Calculated properties

RS-DDH run on FrAsH (space group C2/m), neutral H vacancy, 36-atom cell finished: computed occupied-unoccupied gap = 1.218 eV, cell spin magnetic moment = 1 μB, largest local magnetic moment (spin contribution) = 0.233 μB
r²SCAN run on Nb4Mo(100) (space group I4/m), 10.9 Å slab finished: work function = 3.88 eV
PBEsol run on Ca3SeTe2 (space group P-3m1) finished: V/N = 29.1 Å³ per atom
PBEsol run on Y2Pd6B (space group R-3m) finished: bulk modulus K = 156 GPa
r2SCAN+rVV10 run on Zr2Sn2S7Se (space group Pm) finished: ΔH_f = -1.15 eV atom⁻¹
PET-OMAD-S (machine-learned potential) run on NaTaN2 (space group I-42d) finished: C44 = 44.23 GPa, Poisson's ratio ν_H in the Hill approximation = 0.280, polycrystalline longitudinal sound velocity = 4.296 km s⁻¹, transverse sound velocity v_t of the polycrystalline aggregate = 2.374 km s⁻¹, Debye temperature derived from elastic moduli = 315.3 K
PBEsol run on HfRh6Ge3P (space group P-6m2), neutral rhodium vacancy (11-fold site), 33-atom supercell finished: average DOS within approximately ±0.4 eV of the Fermi level = 0.451 states/eV per atom
TM run on ZrNb2CN2 (space group P-3m1), (10-10) surface, 8.2 Å film finished: work function = 4.08 eV
PBEsol run on Li3YAs2(11-20) (space group P-3m1), 12.6 Å slab finished: surface energy σ = 0.96 J/m2
PBEsol run on greenockite (cadmium sulfide), tungsten substituting for cadmium, 1 in every 18 substituted (remark: doubtful) finished: substitution energy E_sub = 4.01 eV
PBEsol run on ordered HgS0.4Te0.6 (space group F222), iodine substituting for tellurium (site 1 of 2), 1 in every 9 substituted finished: computed occupied-unoccupied gap = 0.000 eV
rVV10 run on ZnS2C2O6F6 (space group R-3) (remark: doubtful) finished: reciprocal of the direction-averaged inverse hole effective mass = 2.853 m₀
PBEsol run on CaZnAsH (space group R-3m) finished: minimum optical phonon frequency ω_min at the Γ point (imaginary modes negative) = 77.06 cm^-1
SevenNet-l3i5 (machine-learned potential) run on CaAg2Se2 (space group P-3m1), indium substituting for calcium, 1 in every 6 substituted finished: substitution energy E_sub = 3.30 eV
r²SCAN run on V2Mo2Ge3Si5 (space group Amm2), hafnium substituting for vanadium (next to 3 Ge and 7 Si), 1 in every 6 substituted finished: a = 9.160 Å, lattice constant b = 4.576 Å, c lattice constant = 7.979 Å, doped-site bond distance d_avg, averaged over the 10 nearest neighbours = 2.707 Å, relative change in mean atomic volume = 2.070 %
r2SCAN+SOC run on Au3Ag8 (space group C2/m), (100) surface, 8.7 Å film (remark: doubtful: it includes the strain energy of another functional's geometry) finished: surface energy σ = 1.12 J/m2